Crystal  Space group  Functional  Mean atomic volume [Å3/atom]
Ti2WNi  P4/mmm, #123  DFT-PBEsol  14.4